DFT results

PdGe in P4/nmm by r2SCAN+rVV10 → density of states within about 0.2 eV of the Fermi level 0.220 states/eV per atom, mean Fermi velocity 8.315 10⁵ m/s
ScRhCu2 in P4/mmm by DFT-PBEsol → density of states within about 0.2 eV of the Fermi level 0.187 states/eV per atom, shear modulus (Hill average) 64.99 GPa, Young's modulus (Hill average) 171.2 GPa, elastic constant C11 223.1 GPa, elastic constant C12 117.7 GPa, elastic constant C13 128.2 GPa
PtTe2 in P-3m1, -2.4% biaxial strain in the (0001) plane, other dimensions held by rSCAN → density of states within about 0.2 eV of the Fermi level 0.393 states/eV per atom, mean Fermi velocity 5.482 10⁵ m/s, energy relative to the unstrained cell 19.90 meV/atom, mean in-plane stress, positive in tension -5.314 GPa
La3Zr2N4 in P-3m1 by DFT-PBEsol → density of states within about 0.2 eV of the Fermi level 0.427 states/eV per atom, elastic constant C11 236.5 GPa, elastic constant C12 40.00 GPa, elastic constant C13 51.63 GPa, elastic constant C33 126.8 GPa, elastic constant C44 -4.35 GPa
MnSi2 in P4/mmm by rVV10 → density of states within about 0.2 eV of the Fermi level 0.723 states/eV per atom, mean Fermi velocity 2.274 10⁵ m/s, spin polarisation near the Fermi level -44.37 %, largest spin moment on one atom 0.450 μB
MgAuSn in F-43m, on the lattice of MgCuSn by hybrid DFT (HSE06) → density of states within about 0.2 eV of the Fermi level 0.273 states/eV per atom, mean Fermi velocity 12.36 10⁵ m/s
tetragonal YC2 by HSE03 → density of states within about 0.2 eV of the Fermi level 0.226 states/eV per atom, mean Fermi velocity 10.30 10⁵ m/s
L12 MnNi3, +2% uniaxial strain along [001], other dimensions held by hybrid DFT (HSE06) → density of states within about 0.2 eV of the Fermi level 0.332 states/eV per atom, spin polarisation near the Fermi level -25.45 %, largest spin moment on one atom 3.972 μB, energy relative to the unstrained cell 2.663 meV/atom, uniaxial stress, positive in tension 3.584 GPa [experiment: unstrained MnNi3 (Pm-3m): ordered moment 3.15 μB (for Mn, atomically ordered alloy, approximate value)]
LiMgPtSn in F-43m by DFT-PBEsol → density of states within about 0.2 eV of the Fermi level 0.270 states/eV per atom, mean Fermi velocity 9.738 10⁵ m/s, shear modulus (Hill average) 45.67 GPa, Young's modulus (Hill average) 118.5 GPa, elastic constant C11 125.7 GPa, elastic constant C12 83.79 GPa
SnTi2Se6 in C2/m by DFT-PBEsol (remark: doubtful) → density of states within about 0.2 eV of the Fermi level 0.215 states/eV per atom
Pd2CuSn4 in R-3m, -1.6% biaxial strain in the (10-10) plane by HSE12 → density of states within about 0.2 eV of the Fermi level 0.277 states/eV per atom, energy relative to the unstrained cell 4.007 meV/atom, mean in-plane stress, positive in tension -1.826 GPa
Ti2SnN in P6_3/mmc by HSE12s → density of states within about 0.2 eV of the Fermi level 0.523 states/eV per atom